Simulation summary

rev-vdW-DF2 gives the (010) surface of Sr5Ca (Pmmn) (12.5 Å film) (remark: doubtful: it includes the strain energy of another functional's geometry) a surface formation energy of 0.5 J m⁻². hybrid DFT (HSE06) predicts that the (110) surface of MnP-type IrSi (Pnma) (9.8 Å film) (remark: doubtful: it includes the strain energy of another functional's geometry) has a surface formation energy of 2.3 J m⁻². DFT-LDA predicts that the (11-20) surface of GaBP2 (P3m1) (7.0 Å film) (remark: doubtful: it includes the strain energy of another functional's geometry) has a surface formation energy of 0.6 J m⁻². DFT (r2SCAN) predicts that the (100) surface of RuNi4Al5 (C2/m) (17.8 Å film) has a surface formation energy of 2.1 J m⁻². SCAN gives the beta-cristobalite-type germanium dioxide(110) surface (I-42d) (t_film = 9.0 Å) (remark: doubtful: it includes the strain energy of another functional's geometry) a surface formation energy of 1.6 J m⁻². HISS gives the tetragonal Mn2FeB2(101) surface (P4/mbm) (t_film = 7.7 Å) (remark: doubtful: it includes the strain energy of another functional's geometry) a surface formation energy of 2.5 J m⁻². GAM gives the hexagonal CaSb(10-10) surface (P63/mmc) (t_film = 12.3 Å) (remark: doubtful: the k-mesh, or the interpolation on it, may be too coarse) a surface formation energy of 0.4 J m⁻². hybrid DFT (HSE06) predicts that the trigonal VW3CN3(11-20) surface (P3m1) (t_film = 5.7 Å) (remark: doubtful: it includes the strain energy of another functional's geometry) has a surface formation energy of 2.8 J m⁻². DFT (r2SCAN) predicts that a (010) slab of monoclinic iron(II) tantalate (FeTa2O6) (C2/m) (t_film = 7.5 Å) has a surface formation energy of 1.0 J m⁻². DFT (PBEsol) gives the (101) surface of V8Au (I4/mmm) (8.7 Å film) a surface formation energy of 2.8 J m⁻². DFT (r2SCAN) gives the orthorhombic In2SnMoO8(100) surface (Cmmm) (t_film = 10.0 Å) a surface formation energy of 2.0 J m⁻². DFT (PBEsol) gives the tetragonal MgMo2Si2(100) surface (P4/mbm) (t_film = 13.2 Å) a surface formation energy of 2.6 J m⁻². DFT (r2SCAN) predicts that the tetragonal Rb2RuCl4Br2(100) surface (I4/mmm) (t_film = 3.6 Å) (remark: doubtful: the reference from which the result counts may be unsound) has a surface formation energy of 0.1 J m⁻². DFT-LDA predicts that the monoclinic CdSbO2Cl(010) surface (P21/m) (t_film = 10.0 Å) (remark: doubtful: it includes the strain energy of another functional's geometry) has a surface formation energy of 0.8 J m⁻². MS-B86bl gives the orthorhombic Ru3Ir(100) surface (Pmmn) (t_film = 6.4 Å) a surface formation energy of 2.8 J m⁻². hybrid DFT (HSE06) predicts that the tetragonal LaPd6Te2(100) surface (I4mm) (t_film = 8.2 Å) (remark: doubtful: it includes the strain energy of another functional's geometry) has a surface formation energy of 0.9 J m⁻². DFT (PBEsol) gives the (110) surface of In2SnS (I-42d) (8.8 Å film) a surface formation energy of 0.4 J m⁻². vdW-DF-cx predicts that the tetragonal RhZn8(110) surface (I4/mmm) (t_film = 11.5 Å) (remark: doubtful: it includes the strain energy of another functional's geometry) has a surface formation energy of 1.3 J m⁻². hybrid DFT (HSE06) gives the hexagonal KScO2(11-20) surface (P63/mmc) (t_film = 8.0 Å) a surface formation energy of 1.0 J m⁻². DFT (r2SCAN) gives the tetragonal NbWMo3(100) surface (I4mm) (t_film = 9.5 Å) a surface formation energy of 3.6 J m⁻². DFT (r2SCAN) gives the orthorhombic SrLaAu3(001) surface (Cmcm) (t_film = 4.6 Å) a surface formation energy of 0.9 J m⁻². DFT-LDA gives the tetragonal Ca3Mg2Al(110) surface (P4/mmm) (t_film = 5.4 Å) (remark: doubtful: it includes the strain energy of another functional's geometry) a surface formation energy of 0.7 J m⁻². r2SCAN+SOC gives the (001) surface of BeTl2GeTe4 (I-42m) (9.8 Å film) (remark: doubtful: it includes the strain energy of another functional's geometry) a surface formation energy of 0.5 J m⁻². DFT (r2SCAN) predicts that the diyttrium carbide electride(11-20) surface (t_film = 10.7 Å) has a surface formation energy of 1.4 J m⁻².